Relaxed structures from a DFT study of these cases:
- O on N's site with added H near the interface of Si3N4 on the polar faces of GaN
- O on N's site near the interface of Si3N4 on the polar faces of GaN

They can include metastable forms and reference structures, such as a clean host or a free molecule. Learned potentials proposed many of the starting structures, and made any amorphous part.

A periodic cell (Ga75H22N145OSi50), relaxed in r2SCAN:
293
Lattice="11.4786 0 0 -0.4415 11.4701 0 -0.2932 -0.2245 23.9293" pbc="T T T"
H 7.235 10.299 0.017
N 10.151 1.219 0.437
N 0.022 6.619 0.539
N 9.173 4.393 0.681
N 1.675 0.42 0.838
N 6.98 1.955 0.779
N 3.826 2.703 0.834
N 0.752 3.554 0.832
N 6.119 4.971 0.757
N 2.153 8.846 0.83
N 10.529 9.624 0.778
N 4.29 11.082 0.778
N 3.041 5.767 0.856
N 8.292 7.346 0.919
N 5.25 8.07 0.883
N 7.407 10.397 1.006
Ga 8.724 2.485 1.241
Ga 10.123 7.83 1.343
Ga 9.224 10.96 1.313
Ga 6.516 0.267 1.442
Ga 0.393 1.668 1.356
Ga 5.681 3.159 1.4
Ga 10.942 4.866 1.413
Ga 4.737 6.253 1.404
Ga 1.771 7.02 1.367
Ga 0.829 10.172 1.39
Ga 3.36 0.891 1.455
Ga 2.573 4.076 1.461
Ga 7.834 5.551 1.451
Ga 6.985 8.606 1.548
Ga 3.903 9.329 1.487
N 0.346 1.731 3.333
N 8.784 2.485 3.253
N 10.963 4.825 3.33
N 10.094 7.836 3.303
N 9.213 10.924 3.291
N 6.517 0.191 3.392
N 3.461 0.938 3.404
N 5.641 3.247 3.356
N 2.561 3.991 3.402
N 7.864 5.536 3.369
N 4.798 6.309 3.37
N 1.676 7.081 3.351
N 3.894 9.356 3.405
N 0.8 10.112 3.364
N 6.988 8.605 3.451
Ga 1.669 0.439 3.989
Ga 10.082 1.224 3.984
Ga 6.999 1.989 3.956
Ga 3.892 2.724 4.027
Ga 0.794 3.499 3.993
Ga 9.207 4.248 3.955
Ga 6.084 5.019 4.002
Ga 3.009 5.797 3.979
Ga -0.069 6.595 4.021
Ga 8.338 7.327 4.002
Ga 5.213 8.074 4.046
Ga 2.11 8.852 4.024
Ga 10.517 9.63 3.982
Ga 7.444 10.424 3.991
Ga 4.331 11.146 4.054
N 10.087 1.209 5.948
N 6.994 1.985 5.926
N 0.803 3.498 5.948
N 9.224 4.244 5.894
N 6.095 5.024 5.936
N 3.001 5.797 5.94
N 8.321 7.333 5.938
N 10.511 9.621 5.948
N 7.444 10.421 5.936
N 1.676 0.442 5.962
N 3.895 2.733 5.978
N -0.092 6.578 5.972
N 5.209 8.088 5.975
N 2.118 8.865 5.972
N 4.331 11.147 5.998
Ga 7.884 5.518 6.501
Ga 6.987 8.63 6.543
Ga 6.547 0.206 6.592
Ga 3.436 0.955 6.62
Ga 0.371 1.721 6.619
Ga 8.755 2.478 6.574
Ga 5.665 3.247 6.602
Ga 2.569 4.014 6.596
Ga 10.972 4.775 6.582
Ga 4.769 6.292 6.587
Ga 1.693 7.076 6.595
Ga 10.059 7.857 6.632
Ga 3.886 9.357 6.62
Ga 0.793 10.135 6.623
Ga 9.204 10.901 6.601
N 7.921 5.471 8.399
N 8.757 2.468 8.531
N 10.999 4.775 8.539
N 4.751 6.282 8.523
N 1.682 7.082 8.539
N 6.976 8.686 8.467
N 6.531 0.206 8.556
N 3.435 0.959 8.576
N 0.384 1.718 8.594
N 5.662 3.261 8.553
N 2.57 4.008 8.556
N 10.011 7.867 8.606
N 3.886 9.339 8.561
N 0.792 10.128 8.598
N 9.211 10.904 8.565
Ga 9.215 4.269 9.093
Ga -0.093 6.595 9.138
Ga 8.164 7.28 9.113
Ga 10.084 1.215 9.188
Ga 6.977 1.99 9.179
Ga 3.9 2.75 9.21
Ga 0.833 3.503 9.235
Ga 6.156 5.079 9.175
Ga 2.995 5.794 9.185
Ga 5.258 8.052 9.154
Ga 2.126 8.848 9.221
Ga 7.434 10.412 9.16
Ga 4.308 11.128 9.169
Ga 1.696 0.429 9.277
Ga 10.513 9.652 9.277
H 6.774 6.779 9.976
N 9.178 4.369 11.032
N 10.052 1.25 11.131
N 3.002 5.795 11.139
N -0.059 6.636 11.065
N 5.211 8.069 11.108
N 7.433 10.373 11.143
N 4.266 11.096 11.11
N 6.987 1.943 11.154
N 3.875 2.745 11.17
N 0.813 3.528 11.238
N 6.112 4.924 11.153
O 8.464 7.445 11.171
N 2.129 8.831 11.186
N 1.709 0.431 11.266
N 10.554 9.765 11.325
Ga 10.95 4.869 11.648
Ga 6.469 0.143 11.706
Ga 8.758 2.572 11.682
Ga 7.824 5.592 11.715
Ga 4.793 6.242 11.703
Ga 6.952 8.612 11.72
Ga 5.644 3.175 11.791
Ga 1.687 7.042 11.819
Ga 10.21 7.944 11.798
Ga 3.905 9.298 11.765
Ga 3.48 0.963 11.858
Ga 0.34 1.713 11.85
Ga 2.595 4.047 11.92
Ga 9.118 11.011 11.87
Ga 0.934 10.12 12.012
H 3.776 1.109 13.445
H 0.194 1.514 13.387
N 6.1 -0.029 13.541
N 8.937 2.949 13.539
N 10.794 5.193 13.584
N 8.096 5.782 13.607
N 5.005 6.088 13.605
N 6.983 8.26 13.584
N 1.405 7.114 13.745
N 10.015 7.822 13.665
N 2.94 4.262 13.798
N 4.052 8.674 13.759
N 9.02 -0.016 13.925
N 5.562 3.106 13.876
H -0.016 4.522 13.996
N 1.562 9.804 13.962
H 6.536 3.352 14.092
Si 9.152 4.567 14.072
Si 8.408 7.417 14.15
H 4.259 9.608 14.147
Si 5.484 7.594 14.198
Si -0.207 6.818 14.285
H 0.437 2.646 14.45
Si 4.546 4.632 14.355
Si 2.38 8.326 14.489
H 9.321 10.961 14.476
Si 5.578 1.303 14.566
Si 6.955 11.162 14.617
Si 8.823 1.707 14.7
N 0.54 3.386 15.149
N 7.246 1.358 15.268
Si 2.165 3.888 15.266
Si 0.884 10.584 15.254
N 1.507 0.791 15.502
N 9.193 4.322 15.739
N 10.658 10.629 15.677
N 3.355 2.719 15.846
N 4.644 0.434 15.899
N 10.083 1.824 15.901
N 5.688 7.633 15.907
N 8.462 7.84 15.857
N 6.585 10.155 15.923
N -0.39 6.767 16.026
N 4.701 4.812 16.086
Si 10.601 3.447 16.169
N 2.794 8.023 16.177
Si -0.117 0.791 16.279
Si 3.008 1.157 16.277
H 9.033 5.108 16.356
N 1.945 5.235 16.399
Si 7.032 8.571 16.445
Si 9.8 7.567 16.903
Si 4.368 7.908 16.904
N 1.28 10.014 16.896
Si 5.263 10.845 16.917
Si 4.528 3.32 16.977
H 6.413 2.039 17.059
Si 3.441 5.374 17.202
Si 0.495 5.729 17.162
Si -0.374 10.183 17.299
N 4.241 9.558 17.53
N 11.06 4.188 17.612
Si 2.501 9.15 17.604
N 5.685 2.338 17.714
H 6.803 6.027 17.836
N 2.583 1.331 17.925
N 10.296 8.899 17.941
N -0.158 0.302 18.001
N 9.389 6.417 18.09
N 4.06 6.677 18.101
N 6.846 0.101 18.17
N 3.488 3.981 18.196
N 7.08 8.748 18.154
H 2.043 0.588 18.342
N 0.598 6.726 18.594
H 8.727 2.119 18.657
Si 7.917 5.972 18.795
Si 2.662 2.71 18.933
Si 7.364 10.342 18.882
Si 5.904 1.254 19.149
N 9.63 2.185 19.12
Si 10.05 3.865 19.053
N 8.345 4.405 19.334
N 2.099 8.831 19.337
Si 10.352 0.667 19.42
Si 10.558 6.491 19.376
N 8.971 10.652 19.503
Si 10.102 9.277 19.646
Si 6.494 8.106 19.722
Si 4.27 6.256 19.826
N 4.968 -0.086 19.949
Si 1.598 7.249 19.946
N 1.288 3.008 19.961
N 3.805 2.279 20.116
N 10.918 4.955 20.075
N 5.42 4.881 20.164
N 7.49 6.841 20.248
N 2.559 5.84 20.273
N 9.891 7.752 20.319
N 4.886 7.904 20.273
N 6.631 9.736 20.318
N 6.392 2.453 20.365
Si 7.106 4.017 20.436
N 2.133 0.301 20.505
Si 1.116 4.633 20.613
N -0.036 9.871 20.598
Si 1.709 10.046 20.584
Si 3.767 0.721 20.794
Si 4.886 3.348 20.753
Si 4.771 9.719 20.804
N 10.979 0.917 21.133
Si 1.12 1.579 21.052
H -0.396 10.685 21.114
Si 8.686 7.354 21.472
H 0.157 8.215 21.523
N 0.697 7.351 21.563
N 3.128 9.859 21.676
Si 7.251 10.079 21.917
N 8.353 0.27 22.143
N 7.354 4.285 22.172
N 0.765 4.812 22.32
N 8.196 8.73 22.318
N 4.505 3.621 22.409
N 9.539 6.009 22.36
N 5.52 10.131 22.404
H 7.554 0.808 22.5
N 4.068 0.923 22.469
Si 9.793 1.243 22.499
N 1.665 2.284 22.534
N 10.111 3.018 22.515
H 5.485 6.105 22.556
Si -0.171 6.222 22.65
Si 8.96 4.38 22.835
Si 5.776 4.708 22.939
Si 3.417 2.389 23.044
Si 0.371 3.335 23.041
Si 4.041 10.812 22.959
H 1.914 8.62 23.737
H 10.17 9.386 23.686
H 7.946 7.277 23.838
H 4.993 7.903 23.793

A periodic cell (Ga75H22N145OSi50, charge +2), relaxed in r2SCAN:
293
Lattice="11.4786 0 0 -0.4415 11.4701 0 -0.2932 -0.2245 23.9293" pbc="T T T"
H 7.232 10.292 0.03
N 10.16 1.233 0.445
N 0.035 6.63 0.548
N 9.184 4.405 0.691
N 1.687 0.433 0.841
N 6.993 1.967 0.806
N 3.842 2.716 0.841
N 0.764 3.567 0.84
N 6.132 4.982 0.768
N 2.169 8.858 0.833
N 10.538 9.635 0.782
N 4.303 11.094 0.785
N 3.06 5.778 0.874
N 8.303 7.355 0.933
N 5.266 8.079 0.901
N 7.415 10.402 1.016
Ga 8.739 2.5 1.248
Ga 10.133 7.84 1.343
Ga 9.23 10.971 1.31
Ga 6.529 0.274 1.448
Ga 0.403 1.679 1.352
Ga 5.692 3.174 1.409
Ga 10.951 4.875 1.418
Ga 4.755 6.263 1.416
Ga 1.785 7.031 1.363
Ga 0.841 10.183 1.378
Ga 3.373 0.904 1.452
Ga 2.585 4.086 1.464
Ga 7.845 5.56 1.462
Ga 3.918 9.339 1.491
Ga 6.999 8.613 1.566
N 0.354 1.74 3.333
N 8.794 2.506 3.275
N 10.965 4.833 3.343
N 10.101 7.847 3.313
N 9.216 10.936 3.297
N 6.532 0.198 3.406
N 3.473 0.95 3.407
N 5.653 3.265 3.374
N 2.571 4.002 3.411
N 7.873 5.55 3.389
N 4.815 6.318 3.395
N 1.691 7.091 3.355
N 3.909 9.364 3.416
N 0.811 10.124 3.358
N 7 8.612 3.475
Ga 1.679 0.451 3.973
Ga 10.09 1.235 3.977
Ga 7.009 1.998 3.95
Ga 3.902 2.735 4.022
Ga 0.801 3.507 3.982
Ga 9.209 4.268 3.977
Ga 6.101 5.031 4.021
Ga 3.023 5.808 3.974
Ga -0.055 6.605 4.004
Ga 8.35 7.335 4.015
Ga 2.119 8.865 4.009
Ga 10.528 9.647 3.964
Ga 7.454 10.428 4
Ga 4.341 11.159 4.047
Ga 5.226 8.083 4.058
N 10.091 1.219 5.949
N 6.998 1.99 5.934
N 0.807 3.505 5.944
N 9.21 4.276 5.944
N 10.524 9.645 5.936
N 1.684 0.458 5.956
N 3.905 2.743 5.983
N 6.115 5.035 5.979
N 3.018 5.806 5.953
N -0.074 6.587 5.96
N 8.338 7.343 5.972
N 5.222 8.094 6.008
N 2.124 8.879 5.966
N 7.448 10.412 5.965
N 4.338 11.161 5.999
Ga 6.552 0.21 6.582
Ga 3.44 0.965 6.606
Ga 0.376 1.729 6.605
Ga 8.759 2.482 6.56
Ga 5.671 3.247 6.592
Ga 2.571 4.018 6.575
Ga 10.987 4.788 6.561
Ga 7.882 5.553 6.56
Ga 4.778 6.296 6.596
Ga 1.704 7.091 6.569
Ga 10.099 7.88 6.59
Ga 7 8.626 6.569
Ga 3.885 9.376 6.595
Ga 0.803 10.155 6.603
Ga 9.213 10.911 6.593
N 8.754 2.482 8.522
N 2.568 4.01 8.544
N 11.006 4.789 8.522
N 7.891 5.566 8.536
N 1.699 7.098 8.522
N 6.993 8.622 8.545
N 3.879 9.363 8.547
N 6.539 0.196 8.558
N 3.438 0.969 8.573
N 0.382 1.723 8.592
N 5.667 3.255 8.568
N 4.779 6.281 8.571
N 10.094 7.905 8.567
N 0.806 10.152 8.588
N 9.209 10.906 8.565
Ga 9.231 4.273 9.049
Ga 2.973 5.792 9.144
Ga -0.064 6.597 9.113
Ga 8.332 7.353 9.091
Ga 5.213 8.091 9.102
Ga 10.084 1.22 9.179
Ga 6.99 1.979 9.167
Ga 3.886 2.75 9.196
Ga 0.831 3.502 9.22
Ga 6.145 5.03 9.168
Ga 2.119 8.865 9.201
Ga 7.441 10.411 9.163
Ga 4.31 11.148 9.158
Ga 1.7 0.443 9.271
Ga 10.54 9.687 9.27
N 9.286 4.262 10.986
N -0.112 6.639 11.043
O 8.347 7.477 11.025
N 10.052 1.239 11.127
N 6.98 1.967 11.149
N 6.039 5 11.149
N 2.877 5.789 11.111
N 5.224 8.048 11.061
N 7.427 10.411 11.15
N 4.27 11.099 11.106
N 3.861 2.748 11.164
N 0.817 3.511 11.232
H 8.611 4.986 11.212
N 2.129 8.836 11.17
N 1.705 0.424 11.269
N 10.541 9.746 11.318
Ga 4.595 6.292 11.59
Ga 6.463 0.164 11.711
Ga 8.757 2.532 11.696
Ga 10.998 4.865 11.654
Ga 10.109 7.918 11.735
Ga 6.958 8.65 11.655
Ga 3.905 9.304 11.73
Ga 5.619 3.168 11.758
Ga 1.612 7.08 11.806
Ga 3.472 0.955 11.857
Ga 0.336 1.702 11.854
Ga 2.572 4.029 11.921
Ga 9.129 11.008 11.877
Ga 0.921 10.112 12.015
Ga 6.902 5.81 12.593
H 3.813 1.126 13.442
H 0.185 1.516 13.389
N 6.107 -0.035 13.542
N 8.941 2.945 13.537
N 5.135 6.046 13.532
N 6.992 8.091 13.486
N 10.825 5.186 13.585
N 10.024 7.815 13.618
N 1.408 7.117 13.733
N 4.057 8.644 13.73
N 5.578 3.12 13.845
N 2.951 4.312 13.79
N 8.179 5.777 13.832
N 9.031 -0.015 13.937
H 0.026 4.524 14.007
N 1.579 9.807 13.953
H 6.556 3.322 14.09
Si 9.235 4.52 14.117
H 4.264 9.58 14.12
Si 8.474 7.455 14.216
Si 5.471 7.62 14.213
Si -0.196 6.825 14.281
Si 4.55 4.586 14.361
H 0.474 2.629 14.469
Si 2.373 8.329 14.493
H 9.332 10.964 14.492
Si 5.561 1.291 14.564
Si 6.965 11.196 14.628
Si 8.841 1.714 14.72
N 0.567 3.387 15.15
N 7.246 1.382 15.257
Si 2.181 3.91 15.274
Si 0.907 10.587 15.254
N 1.525 0.797 15.49
N 10.684 10.618 15.68
N 3.386 2.735 15.82
N 9.245 4.274 15.774
N 4.647 0.439 15.896
N 10.115 1.814 15.897
N 5.71 7.646 15.896
N 8.498 7.934 15.871
N 6.583 10.162 15.902
N -0.388 6.785 16.016
N 4.717 4.835 16.066
Si 10.653 3.423 16.21
N 2.818 8.029 16.161
Si -0.095 0.778 16.282
Si 3.017 1.175 16.273
H 9.069 5.072 16.373
N 1.959 5.26 16.389
Si 7.046 8.604 16.47
Si 9.826 7.598 16.926
Si 4.383 7.919 16.909
N 1.31 10.02 16.891
Si 5.271 10.859 16.926
Si 4.549 3.335 16.977
H 6.439 2.058 17.062
Si 3.452 5.393 17.203
Si 0.509 5.744 17.169
Si -0.341 10.188 17.311
N 4.258 9.564 17.525
N -0.37 4.198 17.631
Si 2.52 9.16 17.62
N 5.702 2.352 17.707
H 6.827 6.038 17.835
N 2.586 1.363 17.912
N -0.129 0.308 18.002
N 10.327 8.913 17.96
N 9.407 6.43 18.087
N 4.084 6.689 18.097
N 6.852 0.111 18.164
N 3.502 3.995 18.179
N 7.087 8.767 18.163
H 2.051 0.618 18.335
N 0.614 6.747 18.589
H 8.721 2.145 18.729
Si 7.936 5.984 18.803
Si 2.682 2.728 18.938
Si 7.376 10.363 18.895
N 9.662 2.201 19.108
Si 10.075 3.881 19.069
Si 5.905 1.273 19.155
N 8.37 4.421 19.342
N 2.113 8.847 19.34
Si 10.374 0.681 19.424
Si 10.577 6.509 19.384
N 8.987 10.671 19.502
Si 6.509 8.121 19.738
Si 10.118 9.296 19.666
Si 4.291 6.269 19.837
N 4.982 -0.08 19.948
N 1.319 3.026 19.972
Si 1.614 7.264 19.953
N 3.849 2.283 20.09
N 10.943 4.976 20.082
N 5.437 4.893 20.161
N 2.578 5.856 20.268
N 7.507 6.855 20.25
N 9.903 7.766 20.323
N 4.899 7.918 20.275
N 6.648 9.752 20.326
N 6.419 2.467 20.365
Si 7.129 4.032 20.444
N 2.15 0.32 20.5
Si 1.14 4.65 20.624
N -0.02 9.887 20.613
Si 1.725 10.065 20.593
Si 3.784 0.731 20.796
Si 4.91 3.359 20.757
Si 4.785 9.732 20.814
N 10.997 0.933 21.136
Si 1.138 1.594 21.06
H -0.378 10.702 21.13
Si 8.701 7.367 21.483
H 0.177 8.23 21.527
N 0.713 7.362 21.562
N 3.142 9.875 21.681
Si 7.266 10.094 21.929
N 8.368 0.285 22.145
N 7.367 4.3 22.179
N 0.785 4.827 22.329
N 8.21 8.744 22.326
N 4.52 3.633 22.409
N 9.553 6.022 22.367
N 5.533 10.145 22.411
H 7.565 0.829 22.485
N 4.083 0.939 22.47
Si 9.807 1.258 22.504
N 1.681 2.297 22.542
N 10.126 3.033 22.522
H 5.494 6.118 22.564
Si -0.156 6.234 22.655
Si 8.973 4.394 22.843
Si 5.788 4.722 22.946
Si 0.386 3.35 23.047
Si 4.054 10.828 22.965
Si 3.432 2.404 23.05
H 1.936 8.631 23.74
H 10.172 9.394 23.69
H 5.014 7.908 23.81
H 7.95 7.284 23.851

A periodic cell (Ga75H22N145OSi50), relaxed in r2SCAN:
293
Lattice="11.4786 0 0 -0.4415 11.4701 0 -0.2932 -0.2245 23.9293" pbc="T T T"
H 7.234 10.319 0.013
N 10.162 1.232 0.434
N 0.034 6.629 0.534
N 9.186 4.404 0.68
N 1.689 0.435 0.827
N 6.995 1.97 0.787
N 3.839 2.717 0.83
N 0.763 3.567 0.826
N 6.132 4.985 0.752
N 2.17 8.862 0.814
N 10.542 9.638 0.766
N 4.306 11.095 0.78
N 3.06 5.782 0.851
N 8.306 7.359 0.914
N 5.267 8.084 0.877
N 7.419 10.411 1.001
Ga 8.741 2.501 1.237
Ga 0.406 1.681 1.344
Ga 1.786 7.036 1.345
Ga 10.137 7.844 1.33
Ga 9.235 10.975 1.299
Ga 6.53 0.28 1.436
Ga 3.374 0.906 1.442
Ga 5.693 3.177 1.391
Ga 2.585 4.09 1.445
Ga 10.954 4.878 1.405
Ga 7.847 5.565 1.443
Ga 4.756 6.268 1.395
Ga 0.844 10.187 1.369
Ga 7.001 8.62 1.54
Ga 3.919 9.341 1.478
N 0.36 1.748 3.32
N 8.801 2.512 3.255
N 10.973 4.842 3.324
N 1.695 7.101 3.331
N 10.11 7.857 3.293
N 0.818 10.133 3.345
N 9.224 10.944 3.28
N 6.537 0.206 3.388
N 3.476 0.958 3.39
N 5.658 3.272 3.352
N 2.574 4.011 3.387
N 7.88 5.561 3.364
N 4.819 6.329 3.368
N 7.006 8.623 3.444
N 3.911 9.373 3.395
Ga 7.016 2.006 3.938
Ga 1.686 0.46 3.97
Ga 10.097 1.242 3.97
Ga 3.905 2.745 4.007
Ga 0.808 3.517 3.975
Ga 9.216 4.276 3.959
Ga 6.107 5.042 4
Ga 3.025 5.817 3.956
Ga -0.048 6.613 3.994
Ga 8.356 7.348 3.994
Ga 5.233 8.098 4.037
Ga 2.125 8.872 4.002
Ga 10.534 9.657 3.958
Ga 7.461 10.437 3.988
Ga 4.346 11.168 4.035
N 1.694 0.471 5.943
N 10.101 1.23 5.933
N 7.012 2 5.908
N 0.817 3.52 5.929
N 9.225 4.287 5.911
N 6.125 5.056 5.943
N 3.02 5.82 5.919
N -0.063 6.599 5.942
N 8.35 7.367 5.938
N 10.533 9.662 5.92
N 7.46 10.427 5.941
N 3.91 2.759 5.956
N 5.232 8.121 5.972
N 2.134 8.891 5.951
N 4.346 11.176 5.976
Ga 8.771 2.499 6.548
Ga 7.9 5.574 6.53
Ga 6.562 0.22 6.574
Ga 3.454 0.982 6.602
Ga 0.385 1.744 6.603
Ga 5.681 3.263 6.567
Ga 2.584 4.037 6.572
Ga 10.994 4.801 6.56
Ga 4.78 6.323 6.561
Ga 1.716 7.103 6.569
Ga 10.11 7.894 6.581
Ga 7.009 8.643 6.56
Ga 3.896 9.394 6.592
Ga 0.813 10.167 6.6
Ga 9.219 10.923 6.596
N 6.549 0.204 8.53
N 8.773 2.504 8.496
N 5.687 3.274 8.512
N 2.586 4.035 8.531
N 11.016 4.803 8.512
N 7.925 5.597 8.474
N 4.773 6.329 8.497
N 1.714 7.112 8.513
N 10.116 7.924 8.539
N 7.004 8.643 8.517
N 3.889 9.39 8.534
N 3.456 0.99 8.556
N 0.394 1.743 8.575
N 0.819 10.167 8.57
N 9.214 10.921 8.561
Ga 7.002 1.992 9.138
Ga 9.229 4.299 9.053
Ga 6.156 5.084 9.1
Ga -0.051 6.614 9.11
Ga 8.347 7.377 9.083
Ga 5.228 8.112 9.101
Ga 10.093 1.24 9.178
Ga 3.918 2.776 9.191
Ga 0.85 3.523 9.222
Ga 3.007 5.816 9.157
Ga 2.134 8.882 9.201
Ga 7.44 10.423 9.19
Ga 4.325 11.171 9.173
Ga 1.717 0.462 9.259
Ga 10.553 9.702 9.271
N 9.277 4.287 10.985
N 6.071 5.121 10.966
N -0.087 6.653 11.035
O 8.416 7.593 10.965
N 5.24 8.1 11.046
N 10.064 1.255 11.118
N 7.001 1.958 11.083
N 3.898 2.765 11.141
N 2.944 5.825 11.117
N 4.281 11.127 11.116
N 1.714 0.442 11.226
N 0.843 3.537 11.225
H 8.597 5.006 11.238
N 2.144 8.852 11.165
N 7.416 10.418 11.166
N 10.568 9.767 11.307
Ga 11 4.879 11.646
Ga 4.723 6.312 11.57
Ga 6.464 0.201 11.749
Ga 8.747 2.542 11.695
Ga 5.687 3.261 11.688
Ga 10.129 7.937 11.731
Ga 6.982 8.611 11.685
Ga 3.924 9.325 11.732
Ga 0.356 1.716 11.834
Ga 1.648 7.081 11.799
Ga 3.475 0.992 11.873
Ga 2.628 4.055 11.916
Ga 9.13 11.012 11.863
Ga 0.941 10.138 11.997
Ga 6.692 5.004 12.857
H 3.587 1.103 13.431
H 0.238 1.501 13.371
N 9.003 2.908 13.545
N 6.135 0.07 13.603
N 10.814 5.196 13.572
N 5.111 6.052 13.552
N 9.997 7.808 13.61
N 6.991 8.235 13.553
N 8.148 5.765 13.703
N 1.397 7.117 13.727
N 4.062 8.646 13.73
N 2.956 4.279 13.801
N 9.074 -0.061 13.907
H 0.01 4.531 14
N 1.577 9.8 13.955
Si 9.215 4.53 14.084
H 4.261 9.576 14.136
Si 8.416 7.421 14.151
Si 5.501 7.615 14.194
Si -0.216 6.828 14.267
H 0.447 2.638 14.443
Si 4.531 4.597 14.421
Si 2.377 8.319 14.482
H 9.376 10.916 14.459
Si 7.013 11.13 14.634
Si 8.903 1.661 14.716
Si 5.711 1.294 14.818
N 5.519 3.047 14.889
H 6.499 3.337 14.869
N 0.532 3.404 15.116
Si 2.149 3.901 15.284
Si 0.91 10.567 15.264
N 7.396 1.264 15.389
N 1.532 0.769 15.524
N 9.217 4.27 15.748
N 10.685 10.604 15.688
N 10.148 1.798 15.913
N 3.257 2.745 15.902
N 5.699 7.61 15.898
N 8.472 7.87 15.85
N 6.57 10.122 15.92
N 4.662 0.415 15.981
N -0.41 6.776 16.009
N 4.596 4.97 16.1
Si 10.633 3.422 16.182
N 2.809 8.013 16.155
Si -0.073 0.762 16.301
Si 3.017 1.17 16.31
H 9.047 5.066 16.349
N 1.905 5.239 16.418
Si 7.033 8.559 16.458
Si 4.625 3.351 16.819
Si 9.794 7.575 16.905
Si 4.369 7.864 16.901
N 1.3 9.982 16.902
Si 5.263 10.805 16.957
H 6.469 2.047 17.123
Si 0.468 5.734 17.163
Si 3.387 5.365 17.257
Si -0.349 10.16 17.31
N 11.063 4.186 17.62
Si 2.521 9.124 17.618
N 4.259 9.507 17.552
N 5.708 2.366 17.723
H 6.802 6.02 17.845
N -0.132 0.277 18.018
N 2.609 1.296 17.958
N 10.3 8.891 17.952
N 9.388 6.415 18.087
N 4.013 6.691 18.134
N 6.839 0.085 18.186
N 3.548 3.958 18.174
N 7.086 8.738 18.165
H 2.092 0.552 18.394
H 8.747 2.106 18.632
N 0.592 6.732 18.592
Si 7.921 5.967 18.8
Si 2.71 2.711 18.911
Si 7.369 10.339 18.892
Si 5.894 1.272 19.148
N 9.642 2.176 19.111
Si 10.055 3.859 19.056
N 8.353 4.403 19.338
Si 10.365 0.659 19.42
Si 10.557 6.488 19.378
N 2.101 8.827 19.351
N 8.977 10.65 19.511
Si 6.498 8.1 19.734
Si 10.108 9.276 19.656
Si 4.27 6.256 19.838
Si 1.599 7.245 19.946
N 4.973 -0.094 19.956
N 1.323 3.01 19.951
N 3.829 2.27 20.119
N 10.926 4.951 20.076
N 5.431 4.889 20.178
N 2.555 5.833 20.275
N 7.498 6.837 20.254
N 9.896 7.749 20.323
N 4.895 7.9 20.295
N 6.64 9.729 20.326
N 6.404 2.453 20.382
Si 7.115 4.015 20.441
N 2.142 0.295 20.522
Si 1.132 4.628 20.604
N -0.033 9.869 20.615
Si 1.715 10.042 20.599
Si 3.776 0.717 20.799
Si 4.897 3.351 20.752
Si 4.779 9.717 20.811
Si 1.136 1.588 21.041
N 10.991 0.926 21.13
H -0.389 10.69 21.122
Si 8.693 7.353 21.476
H 0.166 8.22 21.526
N 0.704 7.353 21.564
N 3.137 9.856 21.691
Si 7.262 10.078 21.921
N 8.367 0.269 22.143
N 7.364 4.292 22.176
N 0.774 4.815 22.315
N 8.206 8.728 22.326
N 4.513 3.63 22.409
N 9.548 6.011 22.362
N 5.532 10.134 22.412
H 7.562 0.816 22.474
N 4.079 0.928 22.475
Si 9.805 1.249 22.49
N 1.675 2.29 22.531
N 10.118 3.023 22.513
H 5.494 6.119 22.556
Si -0.161 6.223 22.642
Si 8.969 4.385 22.833
Si 5.784 4.72 22.93
Si 3.428 2.398 23.038
Si 0.38 3.341 23.033
Si 4.053 10.818 22.96
H 1.938 8.639 23.721
H 10.178 9.398 23.674
H 7.958 7.295 23.833
H 5.011 7.918 23.787
